First-principles data

Calculations on the reaction O-SiH2I* + H2O → O-SiH2(OH)* + HI (co-reactant's ligand exchange; following O-H* + SiH2I2 → O-SiH2I* + HI; the grafted Si is bonded to one O of the surface) on amorphous InGaZnO4 with 6.9 OH per nm² (1.16 nm² cell) with transition-state theory on RPBE//r²SCAN+rVV10 (remark: r2SCAN+rVV10 missed its lab check on barriers; a higher saddle may lie on the way; a lower path may exist; one patch of a glass that a learned potential made; the products lie above the transition state) yield a log10 of the reaction rate per free site in s⁻¹ from the gas at 1 Torr and 200 °C of -4.0, a log10 of the reaction rate per free site in s⁻¹ from the gas at 1 Torr and 300 °C of -3.1, a log10 of the reaction rate per free site in s⁻¹ from the gas at 1 Torr and 400 °C of -2.5, a log10 k (s⁻¹) for barrier crossing starting from an intermediate, 100 °C of 6.0, a log10 k (s⁻¹) for barrier crossing starting from an intermediate, 200 °C of 7.5 and a log10 k (s⁻¹) for barrier crossing starting from an intermediate, 300 °C of 8.6.